Simulation summary

C38H40Cl6N6O2S2 [P-1, triclinic], at 0.5 GPa by r2SCAN+D3(BJ) -> lowest zone-centre optic mode frequency (negative when imaginary) 32.77 1/cm
Nb4Mo3Ni2 [P-3m1, trigonal] by PET-OMat-S (machine-learned potential) -> lowest zone-centre optic mode frequency (negative when imaginary) 89.33 1/cm
Ca2LaPt2PdCd3 [Amm2, orthorhombic] by PET-OMat-S (machine-learned potential) -> lowest zone-centre optic mode frequency (negative when imaginary) 60.05 1/cm
In6Al2P3As5 [R3m, rhombohedral] by PET-OMat-S (machine-learned potential) -> lowest zone-centre optic mode frequency (negative when imaginary) 24.99 1/cm
LaCu3O4 [Pm-3n, cubic] by GGA-PBEsol -> lowest zone-centre optic mode frequency (negative when imaginary) 123.9 1/cm
MoGaO4 [Cmmm, orthorhombic] by MACE-MPA-0 (machine-learned potential) (remark: doubtful: it relaxed to a cell whose proportions differ from the given one's by over 8%) -> lowest zone-centre optic mode frequency (negative when imaginary) 112.0 1/cm
AgCu2PTe4 [I-42m, tetragonal] by MACE-MPA-0 (machine-learned potential) -> lowest zone-centre optic mode frequency (negative when imaginary) 37.75 1/cm
Bi2CN2O2 [P-3m1, trigonal] by SevenNet-l3i5 (machine-learned potential) -> lowest zone-centre optic mode frequency (negative when imaginary) 47.23 1/cm